Computed values

Crystal & Case & Method & Remark & Result \\
\hline
N-for-O substitution in amorphous Ga-Zn oxide with 1 Ga to every 5 Zn & on the site of a host O formerly bound to Zn (1.93 Å), Zn (1.95 Å), Zn (1.95 Å) and Zn (2.02 Å) & HISS & a learned potential made the glass; not checked against measurements, and a related check on crystals missed; a single hole may be bound too weakly; one site in one model & (+/0) charge transition level below the CBM 1.99 eV; (0/-) charge transition level below the CBM 1.50 eV; (+/0) charge transition level above the VBM 1.39 eV; (0/-) charge transition level above the VBM 1.89 eV \\
oxygen vacancy in amorphous In–Zn–O (In:Zn = 5:1) & 174-atom model no. 5 & HSE & a learned potential made the glass; not checked against measurements; the RPA puts such levels lower in energy; corrected for the glass's own relaxation; the neutral vacancy may ionise in a larger cell & (+2/0) charge transition level below the conduction band minimum, between the most stable site of each charge state -0.59 eV \\
oxygen vacancy in amorphous In–Ga–Zn–O (In:Ga:Zn = 4:1:1) & average of 7 O sites with 4 nearest-neighbor In & HSE & a learned potential made the glass; not checked against measurements; the RPA puts such levels lower in energy; leaves out sites that trap nothing; some of its traps are shallow in r2SCAN, and may ionise in a larger cell & EC − ε(+2/0), both charge states at one site -0.09 eV \\
a-InGaZnO (In:Ga:Zn = 2:1:3) with one O atom replaced by N & first shell of the O site before the defect is introduced: Ga at 1.78 Å, Zn at 1.88 and 1.97 Å & HISS & a learned potential made the glass; not checked against measurements, and a related check on crystals missed; one site in one model & (+/-) charge transition level below the CBM 0.73 eV; (+/-) charge transition level above the VBM 2.42 eV \\
F on O's site in amorphous Ga-Zn oxide (Ga:Zn = 1:2) & at an O site originally bonded to Zn at 1.96 Å, Zn at 1.97 Å, Zn at 1.99 Å, Zn at 2.00 Å & HSE06 (relaxed in HSE06) & a learned potential made the glass; not checked against measurements; one site in one model & (+/-) charge transition level below the CBM -0.37 eV \\
O_i defect in amorphous In-Ga-Zn oxide, cation ratio In:Ga:Zn = 3:1:2 & at a site where it rests at charge 0 as a peroxide ion, with O bonded to Zn at 2.02 Å, and O bonded to Zn at 1.93 Å, Ga at 1.98 Å, In at 2.39 Å & r²SCAN & a learned potential made the glass; not checked against measurements, and a related check on crystals missed; a single hole may be bound too weakly; one site in one model & (0/-) charge transition level below the CBM 0.79 eV; (-/2-) charge transition level below the CBM 0.54 eV; (0/-) charge transition level above the VBM 0.32 eV; (-/2-) charge transition level above the VBM 0.56 eV \\
N_O defect in amorphous In₂O₃ & on the site of a host O formerly bound to In (2.06 Å), In (2.13 Å), In (2.21 Å) and In (2.44 Å) & r²SCAN & a learned potential made the glass; not checked against measurements, and a related check on crystals missed; a single hole may be bound too weakly; one site in one model & (0/-) charge transition level below the CBM 0.34 eV; (0/-) charge transition level above the VBM 0.58 eV \\
low-density a-InGaZnO₄ (5.53 g/cm³) with interstitial O & peroxide configuration when the defect charge is 0, one O coordinated by Zn (1.96 Å) and In (2.13 Å), the other by three In (2.18, 2.24, 2.33 Å) & r²SCAN & a learned potential made the glass; not checked against measurements, and a related check on crystals missed; the RPA puts such levels lower in energy; one site in one model; includes a lasting rearrangement of the glass & (0/2-) charge transition level below the CBM 0.64 eV \\
F on O's site in amorphous In-Ga-Zn oxide (In:Ga:Zn = 4:2:3) & at an O site originally bonded to Zn at 2.08 Å, In at 2.11 Å, In at 2.18 Å, In at 2.21 Å & DD-PBE0 & a learned potential made the glass; not checked against measurements; one site in one model & (+/-) charge transition level below the CBM -0.60 eV \\
an adatom of Au on free-standing monolayer h-BN & - & r²SCAN+rVV10 & the conduction band edge is a weakly bound state; such values missed their lab check & (+/0) charge transition level below the CBM 5.41 eV; (0/-) charge transition level below the CBM 2.25 eV \\
F_O defect in amorphous Ga₂O₃ & O site, originally CN = 3 with r(O–Ga) = 1.90, 1.90, 1.98 Å & HSE & a learned potential made the glass; not checked against measurements; one site in one model & (+/-) charge transition level below the CBM 0.03 eV \\
amorphous indium gallium oxide (In:Ga = 3:1 in atomic ratio) with interstitial hydrogen & 180-atom model no. 7 & HISS & a learned potential made the glass; not checked against measurements & +1/-1 charge-state transition level measured downward from the CBM (each charge at its preferred site, non-hydride configurations excluded at -1) -0.78 eV; (+1/-1) charge transition level below the conduction band minimum, between the most stable site of each charge state -0.55 eV \\
oxygen vacancy in amorphous In–Ga–Zn–O (In:Ga:Zn = 5:1:6) & 162-atom model no. 1 & HISS & a learned potential made the glass; not checked against measurements & (+2/0) charge transition level below the conduction band minimum, between the most stable site of each charge state -0.31 eV \\
O_i defect in amorphous In-Ga-Zn oxide, cation ratio In:Ga:Zn = 2:1:1 & at a site where it rests at charge 0 as a peroxide ion, with O bonded to In at 2.19 Å, In at 2.19 Å, and O bonded to Zn at 1.94 Å, Zn at 2.04 Å & HSE & a learned potential made the glass; not checked against measurements, and a related check on crystals missed; the RPA puts such levels lower in energy; one site in one model & (0/2-) charge transition level below the CBM 0.91 eV \\
a-InGaZnO (In:Ga:Zn = 2:2:1) with one O atom replaced by N & oxygen site, original nearest neighbors: Ga 1.84 Å, Zn 2.02 Å, In 2.09 Å & HSE06 (relaxed in HSE06) & a learned potential made the glass; not checked against measurements, and a related check on crystals missed; the RPA puts such levels lower in energy; one site in one model & (+/-) charge transition level below the CBM 0.67 eV \\
N-for-O substitution in amorphous In-Zn oxide with 2 In to every 1 Zn & on the site of a host O formerly bound to In (2.07 Å), In (2.15 Å), In (2.23 Å) and In (2.52 Å) & HSE & a learned potential made the glass; not checked against measurements, and a related check on crystals missed; a single hole may be bound too weakly; one site in one model & (+/0) charge transition level below the CBM -0.09 eV; (0/-) charge transition level below the CBM 0.44 eV; (+/0) charge transition level above the VBM 2.07 eV; (0/-) charge transition level above the VBM 1.54 eV \\